[r²SCAN+rVV10] amorphous Si3N4 with 4.3 NH2 and 4.3 NH per nm², MoCl5 adsorbed on a full inhibitor layer of pinacolborane (bound by HBpin + H* → BC6H12O2* + H2; 1.7 per nm²), less one molecule per cell,, 1.16 nm² cell (remark: not checked against measurements; one patch of a glass that a learned potential made; the slab has a lower form): molecular adsorption energy, E(surface + molecule) − E(surface) − E(molecule) = -1.63 eV
[ωB97M-V//r²SCAN+rVV10] SiOCH, modeled as methylated amorphous SiO2 with 2.8 Si-CH3 and 1.4 OH per nm², tricarbonyl(trimethylenemethane)ruthenium adsorbed on a full inhibitor layer of methanesulfonic acid (bound by MeSO3H + OH* → CH3SO3* + H2O; 0.7 per nm²), simulation cell cross-section 1.45 nm² (remark: not checked against measurements; one patch of a glass that a learned potential made; the slab may have a lower form): molecular adsorption energy, E(surface + molecule) − E(surface) − E(molecule) = -0.52 eV
[rev-vdW-DF2//r²SCAN+rVV10] bare Cu(111), bis(ethylcyclopentadienyl)ruthenium adsorbed on a full inhibitor layer of hexafluoroacetylacetone (enol) (bound by Hhfac → C5HO2F6* + ½ H2; 2.7 per nm²), less one molecule per cell,, 1.48 nm² cell (remark: not checked against measurements; the inhibitors move aside, over an unknown barrier): molecular adsorption energy, E(surface + molecule) − E(surface) − E(molecule) = -1.10 eV
[optB88-vdW//r²SCAN+rVV10] bare W(110), HfI4 adsorbed on a full inhibitor layer of acetic acid (bound by AcOH → C2H3O2* + ½ H2; 7.4 per nm²), 1.48 nm² cell (remark: not checked against measurements): molecular adsorption energy, E(surface + molecule) − E(surface) − E(molecule) = -0.64 eV
[HSE06-D3(BJ)//r²SCAN+rVV10] OH-terminated amorphous HfO2 (6.7 OH nm⁻²), MoO2Cl2 adsorbed on a full inhibitor layer of trimethoxy(propyl)silane (bound by Si(nPr)(OMe)3 + H* → SiC5H13O2* + CH4O; 2.5 per nm²), simulation cell cross-section 1.19 nm² (remark: not checked against measurements; one patch of a glass that a learned potential made): molecular adsorption energy, E(surface + molecule) − E(surface) − E(molecule) = -0.49 eV
[rev-vdW-DF2//r²SCAN+rVV10] bare C54-TiSi2(001), MoCl5 adsorbed on a full inhibitor layer of butanethiol (bound by BuSH → C4H9S* + H*; 5.1 per nm²), less one molecule per cell,, 1.57 nm² cell (remark: not checked against measurements; includes a rearrangement of the surface; the slab has a lower form): molecular adsorption energy, E(surface + molecule) − E(surface) − E(molecule) = -1.81 eV
[rev-vdW-DF2//r²SCAN+rVV10] pristine Ru(0001), (cyclopentadienyl)tris(dimethylamido)hafnium adsorbed on a full inhibitor layer of N,N-dimethylaniline (bound by PhNMe2 → C8H10N* + ½ H2; 1.9 per nm²), less one molecule per cell,, simulation cell cross-section 1.57 nm² (remark: not checked against measurements): molecular adsorption energy, E(surface + molecule) − E(surface) − E(molecule) = -1.12 eV
[ωB97M-V//r²SCAN+rVV10] OH-terminated amorphous Al2O3 (7.2 OH nm⁻²), tetrakis(dimethylamido)hafnium adsorbed on a full inhibitor layer of aniline (bound by aniline + OH* → C6H6N* + H2O; 4.5 per nm²), less one molecule per cell,, simulation cell cross-section 1.11 nm² (remark: not checked against measurements; one patch of a glass that a learned potential made; the slab has a lower form): molecular adsorption energy, E(surface + molecule) − E(surface) − E(molecule) = -0.85 eV
[r²SCAN+rVV10] OH-terminated amorphous Ta2O5 (4.7 OH nm⁻²), tetrakis(dimethylamido)hafnium adsorbed, simulation cell cross-section 1.27 nm² (remark: not checked against measurements; one patch of a glass that a learned potential made; the slab has a lower form): molecular adsorption energy, E(surface + molecule) − E(surface) − E(molecule) = -2.21 eV
[r²SCAN+rVV10] pristine Mo(110), diethylzinc adsorbed on a full inhibitor layer of aniline (bound by aniline → C6H6N* + ½ H2; 2.6 per nm²), less one molecule per cell,, simulation cell cross-section 1.54 nm² (remark: not checked against measurements): molecular adsorption energy, E(surface + molecule) − E(surface) − E(molecule) = -1.95 eV